## anatase cell of 16 TiO2 units in which lutetium replaces 2 of the titanium atoms and 1 oxygen atom is missing, lowest-energy configuration found, zero stress, space group P1
r2SCAN+rVV10 results
remark: not checked against measurements
avg. bond distance for Lu: 2.151 Å
ECoN(Lu): 5.7
avg. bond distance for Ti: 1.934 Å
ECoN(Ti): 5.7